Simulation summary

* CoZnTe2 (P-4m2), lattice fixed to that of MnZnTe2: PBEsol calculated energy gap 0.20 eV
* silicon carbide (P-3m1): PBEsol calculated energy gap 0.00 eV [experiment: SiC (3C): band gap = 2.3 eV (indirect; same value listed for 0 K and room temperature)]
* WRuN (P4/nmm), [100] axis strained uniaxially by +1.2%: PBEsol calculated energy gap 0.00 eV
* ZrSiC2 (R3m), +3.6% biaxial strain parallel to (0001), zero out-of-plane strain: LDA (VWN) calculated energy gap 1.07 eV
* SnO2 (P42/nmc), on the lattice of ZrO2: HSE06 calculated energy gap 2.19 eV [experiment: unstrained SnO2 (phase not stated): band gap = 3.5 eV (before swift heavy ion irradiation)]
* ordered Sn0.25Si0.75 (Fmm2), ε_biax = +0.75% in the (010) plane: PBE (remark: doubtful: the gap is so narrow that the bands may be crossed or inverted) calculated energy gap 0.11 eV
* ordered H2Mg0.5Zn0.5O2 (C2/m), [010] axis strained uniaxially by +0.75%: HSE06@PBE calculated energy gap 4.98 eV
* ordered VS1.5Se0.5 (P-3m1): PBE+D3(BJ) calculated energy gap 0.00 eV
* ordered AlP0.8Sb0.1As0.1 (Pm), lattice fixed to that of Ga10P8SbAs: HSE03 (remark: doubtful: the step to a band edge, which was taken from another method's bands, may not hold here) calculated energy gap 0.94 eV
* ordered Mg0.5Hg0.5I2 (P-4m2): HSE06@PBE calculated energy gap 2.68 eV
* AlB2N3 (Cmc21), +1.6% biaxial strain parallel to (010), zero out-of-plane strain: TPSS calculated energy gap 4.58 eV
* ordered Sn0.5Ge0.5O2 (Cmmm), +0.75% [010]/[001] shear strain: GW (G0W0@PBE) calculated energy gap 2.09 eV